Crystal & Space group & Case & Method & Remark & Result \\
\hline
GaN (gallium nitride) & - & complex formed by Al substituting for Ga and Li substituting for Ga, μ_tot(q = -1) = 1 μB, μ_tot(q = -2) = 0 μB & HSE & - & ΔQ (-1/-2) 1.79 amu^½ Å; peak atomic displacement for the -1/-2 charge-state pair 0.24 Å \\
beta-silicon nitride & - & complex formed by Al substituting for Si and C substituting for Si, μ_tot(q = +1) = 2 μB, μ_tot(q = 0) = 1 μB & HSE & the same atoms are lower as another defect & ΔQ (+1/0) 1.55 amu^½ Å; peak atomic displacement for the +1/0 charge-state pair 0.29 Å \\
sapphire (aluminum oxide) & - & C substituting for O, μ_tot(q = 0) = 2 μB, μ_tot(q = -1) = 1 μB & HISS & - & ΔQ (0/-1) 1.53 amu^½ Å; peak atomic displacement for the 0/-1 charge-state pair 0.11 Å \\
HfO2 & Pca21 & C on O's site, on the O site with 4 Hf neighbours at a mean 2.18 Å, net spin 0 μB at charge +4 and 1 μB at charge +3, in a metastable form at charge +3 & DD-r²SCAN & it has rearranged away from the named sites & ΔQ (+4/+3) 5.78 amu^½ Å; peak atomic displacement for the +4/+3 charge-state pair 0.31 Å \\
hafnon (hafnium silicate) & - & Y substituting for Hf, μ_tot(q = 0) = 1 μB, μ_tot(q = -1) = 0 μB & HSE & depends on the cell's size & ΔQ (0/-1) 3.52 amu^½ Å; peak atomic displacement for the 0/-1 charge-state pair 0.41 Å \\
AlN (aluminum nitride) & - & complex formed by Ca substituting for Al and an Al vacancy, total magnetic moment 2 μB for q = -2 and 1 μB for q = -3, metastable configuration at q = -2 & r²SCAN & the pair isn't bound at some charges & ΔQ (-2/-3) 1.11 amu^½ Å; peak atomic displacement for the -2/-3 charge-state pair 0.09 Å \\
Si (silicon) & - & complex formed by Bi on a lattice site and Bi on a lattice site, μ_tot(q = +2) = 0 μB, μ_tot(q = +1) = 1 μB & r²SCAN & one charge is never the lowest (negative U); the pair isn't bound at some charges; depends on the cell's size & ΔQ (+2/+1) 0.38 amu^½ Å; peak atomic displacement for the +2/+1 charge-state pair 0.01 Å \\
4H-silicon carbide & - & complex formed by B substituting for C and a Si vacancy, at h-C and h-Si lattice sites, total magnetization 0 μB for q = +1 and 1 μB for q = 0 & r²SCAN & one charge is never the lowest (negative U); the same atoms are lower as another defect; the spin is unsure; it has rearranged away from the named sites & ΔQ (+1/0) 1.60 amu^½ Å; peak atomic displacement for the +1/0 charge-state pair 0.18 Å \\
quartz (silica) & P3221, #154 & complex formed by Mg substituting for Si and Li in an interstitial position, total magnetic moment 1 μB for q = +2 and 2 μB for q = +1, metastable configuration at q = +1 & HISS & it has rearranged away from the named sites; the same atoms are lower as another defect & ΔQ (+2/+1) 9.56 amu^½ Å; peak atomic displacement for the +2/+1 charge-state pair 1.09 Å \\
m-zirconium dioxide & - & N substituting for O, O site type: 3 × Zr at mean 2.09 Å, spin polarization 1 μB at q = +4 and 0 μB at q = +3, metastable minimum used for q = +3 & DD-r²SCAN & it has rearranged away from the named sites; one charge is never the lowest (negative U) & ΔQ (+4/+3) 2.79 amu^½ Å; peak atomic displacement for the +4/+3 charge-state pair 0.33 Å \\
antiferrodistortive STO & - & Co substituting for Ti, μ_tot(q = -1) = 4 μB, μ_tot(q = -2) = 3 μB & DD-r²SCAN & depends on the cell's size; may include a distortion of the host itself & ΔQ (-1/-2) 1.84 amu^½ Å; peak atomic displacement for the -1/-2 charge-state pair 0.16 Å \\
HfZrO4 & Pc & interstitial N, net spin 1 μB at charge 0 and 0 μB at charge -1 & HSE & - & ΔQ (0/-1) 5.37 amu^½ Å; peak atomic displacement for the 0/-1 charge-state pair 0.68 Å \\
zircon-type ZrSiO4 & - & P substituting for Si, total magnetic moment 1 μB for q = 0 and 0 μB for q = -1, metastable configuration at q = 0 & DD-r²SCAN & one charge is never the lowest (negative U); it has rearranged away from the named sites & ΔQ (0/-1) 7.26 amu^½ Å; peak atomic displacement for the 0/-1 charge-state pair 0.99 Å \\